Relaxed structures from a DFT study of Si2H6 adsorbed on Co/Si-terminated CoSi(100) precovered with 3.2 Me-amd per nm²

They can include metastable forms and reference structures, such as a clean host or a free molecule. Learned potentials proposed many of the starting structures, and made any amorphous part.

A slab (C20Co64H51N10Si66), relaxed in rev-vdW-DF2 with the first 64 atoms held:
211
Lattice="12.4992 0 0 0 12.4992 0 0 0 27.5" pbc="T T F"
Co 0 2.219 6
Co 6.25 2.219 6
Co 3.125 5.344 6
Co 9.374 5.344 6
Co 0 8.469 6
Co 6.25 8.469 6
Co 3.125 11.594 6
Co 9.374 11.594 6
Si 0.983 0 6.055
Si 7.232 0 6.055
Si 4.107 3.125 6.055
Si 10.357 3.125 6.055
Si 0.983 6.25 6.055
Si 7.232 6.25 6.055
Si 4.107 9.374 6.055
Si 10.357 9.374 6.055
Si 4.687 0.58 6.874
Si 10.937 0.58 6.874
Co 2.468 1.562 6.929
Co 8.718 1.562 6.929
Si 1.562 3.704 6.874
Si 7.812 3.704 6.874
Co 5.593 4.687 6.929
Co 11.842 4.687 6.929
Si 4.687 6.829 6.874
Si 10.937 6.829 6.874
Co 2.468 7.812 6.929
Co 8.718 7.812 6.929
Si 1.562 9.954 6.874
Si 7.812 9.954 6.874
Co 5.593 10.937 6.929
Co 11.842 10.937 6.929
Co 4.687 2.468 8.21
Co 10.937 2.468 8.21
Co 1.562 5.593 8.21
Co 7.812 5.593 8.21
Co 4.687 8.718 8.21
Co 10.937 8.718 8.21
Co 1.562 11.842 8.21
Co 7.812 11.842 8.21
Si 0.58 1.562 8.264
Si 6.829 1.562 8.264
Si 3.704 4.687 8.264
Si 9.954 4.687 8.264
Si 0.58 7.812 8.264
Si 6.829 7.812 8.264
Si 3.704 10.937 8.264
Si 9.954 10.937 8.264
Co 5.344 0 9.138
Co 11.594 0 9.138
Si 3.125 0.983 9.084
Si 9.374 0.983 9.084
Co 2.219 3.125 9.138
Co 8.469 3.125 9.138
Si 0 4.107 9.084
Si 6.25 4.107 9.084
Co 5.344 6.25 9.138
Co 11.594 6.25 9.138
Si 3.125 7.232 9.084
Si 9.374 7.232 9.084
Co 2.219 9.374 9.138
Co 8.469 9.374 9.138
Si 0 10.357 9.084
Si 6.25 10.357 9.084
Co 0.015 2.232 10.421
Co 6.269 2.233 10.424
Co 3.147 5.341 10.419
Co 9.388 5.344 10.421
Co 0.013 8.462 10.415
Co 6.263 8.469 10.429
Co 3.141 11.602 10.422
Co 9.386 11.597 10.423
Si 0.983 0.01 10.484
Si 4.111 3.124 10.503
Si 10.357 3.115 10.501
Si 0.987 6.227 10.485
Si 7.23 6.231 10.492
Si 4.117 9.369 10.492
Si 10.353 9.373 10.469
Si 7.235 12.497 10.498
Si 10.938 0.547 11.3
Si 4.694 0.568 11.285
Si 1.58 3.682 11.329
Si 7.834 3.675 11.339
Si 4.709 6.819 11.328
Si 10.971 6.81 11.292
Co 2.483 7.782 11.281
Co 8.71 7.799 11.313
Si 1.571 9.938 11.289
Si 7.831 9.924 11.342
Co 5.617 10.892 11.329
Co 11.851 10.893 11.292
Co 2.479 1.546 11.352
Co 8.734 1.538 11.354
Co 5.606 4.667 11.36
Co 11.857 4.656 11.353
Co 10.989 2.427 12.598
Co 4.737 2.452 12.601
Co 1.601 5.592 12.597
Co 7.839 5.576 12.609
Co 10.964 8.739 12.569
Co 4.739 8.757 12.621
Co 1.599 11.841 12.568
Co 7.851 11.82 12.591
Si 0.61 1.557 12.843
Si 6.875 1.563 12.848
Si 9.986 4.628 12.802
Si 3.729 4.653 12.806
Si 0.596 7.797 12.77
Si 6.821 7.776 12.81
Si 3.723 10.935 12.819
Si 9.944 10.89 12.844
Co 5.354 12.457 13.331
Si 9.482 7.108 13.356
Si 3.18 7.2 13.417
Co 2.204 9.315 13.407
Si 0.091 10.296 13.437
Co 11.622 12.407 13.363
Co 2.267 3.042 13.489
Co 8.537 3.014 13.514
Co 5.332 6.161 13.518
Co 11.621 6.185 13.464
Si 3.191 0.898 13.597
Si 9.468 0.88 13.625
Si 0.06 4.039 13.618
Si 6.318 4.032 13.631
Co 8.48 9.161 13.591
Si 6.402 10.344 13.618
N 2.749 0.755 15.402
H 6.294 1.831 15.42
N 2.501 3.042 15.422
N 8.795 3.055 15.442
N 5.934 3.883 15.448
N 12.137 3.978 15.441
N 11.936 6.269 15.384
H 2.649 11.164 15.415
H 4.978 11.944 15.357
N 9.23 0.789 15.466
H 12.072 1.894 15.455
H 2.145 5.099 15.469
H 8.382 5.104 15.456
N 5.435 6.134 15.454
H 11.735 8.352 15.474
N 8.247 9.041 15.537
N 6.398 10.418 15.473
H 9.534 11.225 15.524
H 5.096 8.195 15.562
H 9.718 7.556 15.758
H 0.83 7.751 15.928
C 12.245 7.543 16.014
C 2.648 1.918 16.097
C 9.037 1.951 16.133
C 5.958 2.599 16.129
C 2.528 4.313 16.134
C 8.761 4.335 16.142
C 5.652 5.017 16.13
C 12.053 5.16 16.095
C 5.563 11.406 16.134
C 2.362 12.013 16.052
C 12.075 2.727 16.175
C 5.054 7.315 16.214
C 7.317 9.729 16.182
H 1.263 11.952 16.179
C 9.57 12.083 16.209
H 3.553 4.587 16.402
H 9.774 4.64 16.448
C 9.079 8.184 16.383
H 4.952 2.313 16.466
H 4.01 7.225 16.578
H 10.589 12.129 16.641
H 6.158 12.162 16.676
H 11.154 2.667 16.762
H 4.835 10.95 16.827
H 0.425 2.593 16.86
H 2.67 9.154 16.91
H 6.637 2.587 16.994
H 8.121 4.325 17.039
H 8.469 7.512 17.016
H 9.739 8.776 17.046
H 2.84 11.888 17.038
H 8.854 11.9 17.025
H 1.924 4.297 17.053
H 5.705 7.484 17.087
H 11.956 7.592 17.077
C 2.736 1.847 17.607
C 9.086 1.908 17.645
C 5.602 5.015 17.643
C 12.095 5.212 17.607
C 7.278 9.752 17.691
H 3.572 1.2 17.912
H 1.822 1.407 18.038
H 8.205 1.37 18.035
H 9.969 1.36 18.002
H 4.707 5.537 18.013
H 0.503 5.727 17.957
H 11.234 5.778 17.998
H 2.887 2.832 18.06
H 9.099 2.907 18.092
H 5.602 4.003 18.059
H 12.078 4.214 18.056
H 6.476 5.552 18.05
H 7.017 8.759 18.09
H 8.265 10.005 18.106
H 6.548 10.467 18.078
Si 2.132 9.145 18.301
H 0.841 9.898 18.343
H 1.871 7.731 18.717
H 4.084 11.448 19.418
Si 3.657 10.073 19.824
H 4.881 9.22 19.922
H 3.047 10.162 21.186

A slab (C20Co64H51N10Si66), relaxed in rev-vdW-DF2 with the first 64 atoms held:
211
Lattice="12.4992 0 0 0 12.4992 0 0 0 30" pbc="T T F"
Co 0 2.219 6
Co 6.25 2.219 6
Co 3.125 5.344 6
Co 9.374 5.344 6
Co 0 8.469 6
Co 6.25 8.469 6
Co 3.125 11.594 6
Co 9.374 11.594 6
Si 0.983 0 6.055
Si 7.232 0 6.055
Si 4.107 3.125 6.055
Si 10.357 3.125 6.055
Si 0.983 6.25 6.055
Si 7.232 6.25 6.055
Si 4.107 9.374 6.055
Si 10.357 9.374 6.055
Si 4.687 0.58 6.874
Si 10.937 0.58 6.874
Co 2.468 1.562 6.929
Co 8.718 1.562 6.929
Si 1.562 3.704 6.874
Si 7.812 3.704 6.874
Co 5.593 4.687 6.929
Co 11.842 4.687 6.929
Si 4.687 6.829 6.874
Si 10.937 6.829 6.874
Co 2.468 7.812 6.929
Co 8.718 7.812 6.929
Si 1.562 9.954 6.874
Si 7.812 9.954 6.874
Co 5.593 10.937 6.929
Co 11.842 10.937 6.929
Co 4.687 2.468 8.21
Co 10.937 2.468 8.21
Co 1.562 5.593 8.21
Co 7.812 5.593 8.21
Co 4.687 8.718 8.21
Co 10.937 8.718 8.21
Co 1.562 11.842 8.21
Co 7.812 11.842 8.21
Si 0.58 1.562 8.264
Si 6.829 1.562 8.264
Si 3.704 4.687 8.264
Si 9.954 4.687 8.264
Si 0.58 7.812 8.264
Si 6.829 7.812 8.264
Si 3.704 10.937 8.264
Si 9.954 10.937 8.264
Co 5.344 0 9.139
Co 11.594 0 9.139
Si 3.125 0.983 9.084
Si 9.374 0.983 9.084
Co 2.219 3.125 9.139
Co 8.469 3.125 9.139
Si 0 4.107 9.084
Si 6.25 4.107 9.084
Co 5.344 6.25 9.139
Co 11.594 6.25 9.139
Si 3.125 7.232 9.084
Si 9.374 7.232 9.084
Co 2.219 9.374 9.139
Co 8.469 9.374 9.139
Si 0 10.357 9.084
Si 6.25 10.357 9.084
Co 0.015 2.224 10.421
Co 6.272 2.215 10.417
Co 3.137 5.335 10.414
Co 9.388 5.343 10.426
Co 0.01 8.472 10.422
Co 6.263 8.476 10.421
Co 3.141 11.606 10.417
Co 9.394 11.607 10.422
Si 4.111 3.103 10.482
Si 10.357 3.111 10.491
Si 0.979 6.245 10.468
Si 7.241 6.243 10.485
Si 4.109 9.382 10.482
Si 10.358 9.371 10.496
Si 0.983 12.492 10.494
Si 7.237 12.496 10.499
Si 4.704 0.557 11.321
Si 10.96 0.555 11.334
Si 1.594 3.681 11.308
Si 7.835 3.69 11.326
Co 5.607 4.654 11.281
Co 11.838 4.675 11.325
Si 4.694 6.812 11.289
Si 10.951 6.804 11.333
Co 2.479 7.768 11.287
Co 8.739 7.765 11.326
Si 1.562 9.922 11.294
Si 7.812 9.94 11.284
Co 5.605 10.918 11.346
Co 11.856 10.914 11.348
Co 2.48 1.533 11.353
Co 8.734 1.54 11.356
Co 4.724 2.465 12.591
Co 10.968 2.459 12.607
Co 1.593 5.612 12.567
Co 7.856 5.623 12.609
Co 4.724 8.717 12.571
Co 10.967 8.702 12.592
Co 1.609 11.798 12.581
Co 7.858 11.822 12.596
Si 0.613 1.517 12.801
Si 6.853 1.529 12.791
Si 3.721 4.666 12.774
Si 9.948 4.655 12.811
Si 0.575 7.781 12.821
Si 6.847 7.809 12.82
Si 3.735 10.926 12.828
Si 10 10.936 12.839
Co 8.475 9.334 13.327
Si 0.11 4.002 13.398
Si 6.309 4.07 13.416
Co 5.33 6.189 13.4
Si 3.216 7.169 13.436
Co 2.247 9.284 13.359
Co 8.465 3.026 13.519
Co 2.255 3.055 13.494
Co 11.607 6.085 13.548
Co 5.392 12.417 13.468
Co 11.663 12.402 13.499
Si 3.176 0.885 13.595
Si 9.452 0.895 13.616
Si 9.507 7.203 13.609
Si 0.091 10.265 13.62
Si 6.311 10.275 13.615
N 9.056 0.712 15.428
N 2.735 0.77 15.409
H 11.468 2.01 15.442
N 2.637 3.07 15.424
H 5.554 8.107 15.44
H 7.803 8.428 15.448
N 5.862 10.177 15.426
H 2.559 11.193 15.378
H 9.531 11.176 15.408
N 5.636 12.465 15.396
N 11.916 12.465 15.429
H 4.997 1.948 15.481
N 8.574 2.966 15.458
H 2.934 5.141 15.479
N 11.485 6.119 15.479
N 9.422 7.139 15.457
H 0.252 8.164 15.513
N 12.36 10.201 15.462
H 8.27 5.021 15.586
H 1.016 5.757 15.642
H 6.675 1.722 15.881
C 5.684 1.281 16.016
C 11.87 1.25 16.125
C 8.757 1.831 16.118
C 2.71 1.931 16.097
C 3.041 4.275 16.14
C 10.438 6.572 16.142
C 5.405 8.97 16.104
C 5.787 11.36 16.097
C 12.158 11.365 16.122
C 9.101 11.919 16.094
C 2.668 12.003 16.116
C 8.192 4.139 16.229
C 0.114 5.602 16.239
C 8.357 7.817 16.176
C 0.217 9.007 16.211
H 4.318 9.02 16.309
H 0.384 1.573 16.413
H 4.111 4.228 16.425
H 0.02 4.511 16.414
H 8.091 11.572 16.352
H 7.135 4.072 16.567
H 7.643 7.111 16.64
H 1.209 9.091 16.695
H 3.565 11.806 16.717
H 1.801 11.978 16.78
H 11.242 1.231 17.03
H 8.748 8.499 16.952
H 11.968 8.778 16.987
H 9.716 11.937 17.005
H 5.429 1.279 17.086
H 8.826 4.283 17.119
H 2.451 4.454 17.056
H 5.934 8.781 17.054
H 0.252 6.11 17.209
C 8.609 1.791 17.622
C 2.805 1.942 17.605
C 10.342 6.461 17.647
C 5.889 11.309 17.608
C 12.193 11.322 17.634
H 7.736 2.377 17.94
H 3.706 2.487 17.925
H 6.74 10.678 17.908
H 8.493 0.771 18
H 2.845 0.936 18.032
H 1.942 2.472 18.041
H 10.789 5.522 17.996
H 9.299 6.487 17.98
H 0.575 10.778 18.001
H 11.311 10.778 18.015
H 9.493 2.239 18.11
H 4.988 10.854 18.051
H 6.024 12.297 18.056
H 12.199 12.32 18.081
H 10.873 7.287 18.151
H 7.578 4.636 19.553
H 6.151 1.482 20.487
Si 7.457 4.342 21.013
H 8.486 1.319 21.103
Si 7.21 2.04 21.381
H 6.275 5.072 21.557
H 8.681 4.851 21.701
H 6.816 1.78 22.796

A slab (C20Co64H51N10Si66), relaxed in rev-vdW-DF2 with the first 64 atoms held:
211
Lattice="12.4992 0 0 0 12.4992 0 0 0 30" pbc="T T F"
Co 0 2.219 6
Co 6.25 2.219 6
Co 3.125 5.344 6
Co 9.374 5.344 6
Co 0 8.469 6
Co 6.25 8.469 6
Co 3.125 11.594 6
Co 9.374 11.594 6
Si 0.983 0 6.055
Si 7.232 0 6.055
Si 4.107 3.125 6.055
Si 10.357 3.125 6.055
Si 0.983 6.25 6.055
Si 7.232 6.25 6.055
Si 4.107 9.374 6.055
Si 10.357 9.374 6.055
Si 4.687 0.58 6.874
Si 10.937 0.58 6.874
Co 2.468 1.562 6.929
Co 8.718 1.562 6.929
Si 1.562 3.704 6.874
Si 7.812 3.704 6.874
Co 5.593 4.687 6.929
Co 11.842 4.687 6.929
Si 4.687 6.829 6.874
Si 10.937 6.829 6.874
Co 2.468 7.812 6.929
Co 8.718 7.812 6.929
Si 1.562 9.954 6.874
Si 7.812 9.954 6.874
Co 5.593 10.937 6.929
Co 11.842 10.937 6.929
Co 4.687 2.468 8.21
Co 10.937 2.468 8.21
Co 1.562 5.593 8.21
Co 7.812 5.593 8.21
Co 4.687 8.718 8.21
Co 10.937 8.718 8.21
Co 1.562 11.842 8.21
Co 7.812 11.842 8.21
Si 0.58 1.562 8.264
Si 6.829 1.562 8.264
Si 3.704 4.687 8.264
Si 9.954 4.687 8.264
Si 0.58 7.812 8.264
Si 6.829 7.812 8.264
Si 3.704 10.937 8.264
Si 9.954 10.937 8.264
Co 5.344 0 9.139
Co 11.594 0 9.139
Si 3.125 0.983 9.084
Si 9.374 0.983 9.084
Co 2.219 3.125 9.139
Co 8.469 3.125 9.139
Si 0 4.107 9.084
Si 6.25 4.107 9.084
Co 5.344 6.25 9.139
Co 11.594 6.25 9.139
Si 3.125 7.232 9.084
Si 9.374 7.232 9.084
Co 2.219 9.374 9.139
Co 8.469 9.374 9.139
Si 0 10.357 9.084
Si 6.25 10.357 9.084
Co 0.015 2.224 10.424
Co 6.273 2.216 10.419
Co 3.137 5.335 10.416
Co 9.388 5.343 10.427
Co 0.01 8.473 10.424
Co 6.265 8.476 10.422
Co 3.141 11.607 10.419
Co 9.395 11.608 10.424
Si 4.111 3.103 10.486
Si 10.357 3.11 10.495
Si 0.978 6.245 10.47
Si 7.241 6.243 10.489
Si 4.109 9.382 10.483
Si 10.358 9.372 10.499
Si 0.983 12.494 10.498
Si 7.237 12.497 10.502
Si 4.706 0.557 11.324
Si 10.96 0.555 11.339
Si 1.595 3.681 11.309
Si 7.836 3.69 11.33
Co 5.607 4.655 11.283
Co 11.838 4.675 11.327
Si 4.694 6.812 11.29
Si 10.951 6.804 11.336
Co 2.478 7.768 11.288
Co 8.74 7.764 11.326
Si 1.562 9.922 11.296
Si 7.816 9.939 11.286
Co 5.606 10.918 11.349
Co 2.481 1.534 11.357
Co 8.733 1.541 11.36
Co 11.856 10.916 11.352
Co 4.725 2.464 12.597
Co 10.968 2.459 12.613
Co 1.593 5.612 12.569
Co 7.858 5.623 12.613
Co 4.724 8.717 12.569
Co 10.968 8.704 12.596
Co 1.609 11.8 12.586
Co 7.861 11.821 12.6
Si 0.613 1.517 12.807
Si 6.854 1.528 12.801
Si 3.721 4.668 12.777
Si 9.947 4.658 12.819
Si 0.574 7.783 12.826
Si 6.848 7.81 12.821
Si 3.734 10.928 12.831
Si 10.001 10.936 12.847
Co 8.478 9.331 13.331
Si 0.11 4.003 13.399
Si 6.307 4.073 13.419
Co 5.329 6.191 13.402
Si 3.214 7.171 13.437
Co 2.247 9.285 13.362
Co 8.462 3.026 13.529
Co 2.257 3.056 13.498
Co 5.394 12.413 13.476
Co 11.663 12.401 13.509
Si 3.177 0.889 13.602
Si 9.448 0.898 13.627
Co 11.609 6.083 13.555
Si 9.509 7.207 13.618
Si 0.091 10.269 13.629
Si 6.313 10.269 13.612
N 9.06 0.719 15.443
N 2.741 0.78 15.418
N 2.643 3.081 15.426
H 5.57 8.08 15.421
N 5.861 10.152 15.42
H 2.578 11.201 15.39
H 9.488 11.174 15.416
N 5.632 12.442 15.406
N 11.917 12.463 15.44
H 5.054 1.943 15.48
H 11.461 2.006 15.453
N 8.568 2.972 15.468
H 2.939 5.153 15.478
N 11.488 6.111 15.486
N 9.435 7.149 15.467
H 0.266 8.164 15.521
H 7.856 8.491 15.471
N 12.364 10.2 15.473
H 8.245 5.027 15.589
H 1.014 5.724 15.644
H 6.69 1.653 16.014
C 5.676 1.244 16.053
C 11.874 1.249 16.133
C 8.77 1.844 16.133
C 2.714 1.944 16.102
C 3.047 4.287 16.139
C 5.408 8.939 16.088
C 5.782 11.33 16.099
C 12.161 11.364 16.135
C 9.095 11.927 16.112
C 2.674 12.015 16.127
C 8.185 4.147 16.237
C 0.113 5.585 16.246
C 10.446 6.568 16.152
C 8.391 7.852 16.193
C 0.239 9.009 16.218
H 4.32 8.979 16.287
H 0.391 1.577 16.405
H 4.118 4.24 16.421
H 0.004 4.498 16.434
H 8.085 11.605 16.399
H 7.134 4.068 16.59
H 7.655 7.164 16.648
H 1.242 9.099 16.681
H 3.564 11.826 16.739
H 1.798 11.986 16.781
H 11.259 1.233 17.047
H 8.801 8.514 16.976
H 5.933 8.75 17.039
H 12.007 8.776 17.009
H 9.735 11.932 17.006
H 5.333 1.228 17.098
H 8.831 4.304 17.116
H 2.46 4.467 17.056
H 0.263 6.101 17.211
C 8.669 1.821 17.642
C 2.793 1.961 17.612
C 5.883 11.273 17.61
C 12.198 11.319 17.648
C 10.351 6.455 17.657
H 3.694 2.501 17.942
H 6.679 10.576 17.91
H 8.655 0.804 18.046
H 2.821 0.956 18.042
H 7.76 2.338 17.982
H 1.929 2.498 18.036
H 10.799 5.514 18.003
H 9.307 6.478 17.99
H 0.59 10.787 18.011
H 11.326 10.76 18.028
H 9.527 2.353 18.088
H 4.947 10.9 18.058
H 6.105 12.25 18.051
H 12.188 12.316 18.1
H 10.881 7.279 18.164
H 9.912 4.132 20.306
H 7.628 3.9 21.076
H 9.178 0.652 21.333
Si 9.059 3.829 21.495
Si 9.56 1.698 22.329
H 9.302 4.871 22.534
H 11.024 1.577 22.598
H 8.816 1.444 23.599
